transition-state theory on HSE06-D3(BJ)//r²SCAN+rVV10 predicts that the reaction O-H* + SiH2Me2 → O-SiHMe2* + H2 (first ligand exchange) on amorphous SiO2 with a surface OH density of 4.1 nm⁻² (lateral cell size 1.45 nm²) (remark: r2SCAN+rVV10 missed its lab check on barriers; one patch of a glass that a learned potential made) has a log_10 r for barrier crossing from the gas phase (r in s⁻¹ per unoccupied site, p = 1 Torr, T = 100 °C) of -10.6, a log_10 r for barrier crossing from the gas phase (r in s⁻¹ per unoccupied site, p = 1 Torr, T = 200 °C) of -8.0, a log_10 r for barrier crossing from the gas phase (r in s⁻¹ per unoccupied site, p = 1 Torr, T = 300 °C) of -6.4, a log_10 r for barrier crossing from the gas phase (r in s⁻¹ per unoccupied site, p = 1 Torr, T = 400 °C) of -5.2, a log10 of the rate constant (s⁻¹) for reaction from the adsorbed state at 100 °C of -8.7 and a log10 of the rate constant (s⁻¹) for reaction from the adsorbed state at 200 °C of -4.3.

transition-state theory on ωB97M-V//r²SCAN+rVV10 with a CCSD(T) cluster correction predicts that the etch step (*Si)SiF3 + HF(g) → *SiH + SiF4(g) (HF breaking the last Si-Si back bond; once the site has reacted with 2 HF) on Si(100)-(2×1):H with one H on each dimer atom (A = 1.18 nm² per surface cell) (remark: r2SCAN+rVV10 missed its lab check on barriers) has a log10 of the pseudo-first-order rate constant in s⁻¹ per free site, from the gas at 1 Torr and 25 °C of -22.8, a log10 of the pseudo-first-order rate constant in s⁻¹ per free site, from the gas at 1 Torr and 250 °C of -12.0, a log10 of the pseudo-first-order rate constant in s⁻¹ per free site, from the gas at 1 Torr and 600 °C of -6.1, a log10 of the rate constant (s⁻¹) from the adsorbed state at 25 °C of -16.9 and a log10 of the rate constant (s⁻¹) from the adsorbed state at 250 °C of -4.7.